formula	space group	functional	result
ordered InP0.375Sb0.625	Cm, monoclinic	r²SCAN	lattice constant a 14.82 angstrom; unit-cell edge length b 4.463 angstrom; c 15.46 angstrom; mass density 5.344 g/cc; mean distance to the closest neighbouring atom 2.663 angstrom; conventional unit-cell parameter β 100.1 degrees
Ti2Mn2Co2GaAl	P-4m2, tetragonal	TM	electronic DOS in a window of about ±0.4 eV centered on the Fermi energy 0.719 states/eV per atom; spin polarization around the Fermi energy -66.50 %; maximum spin magnetic moment on a single atom 1.283 μ_B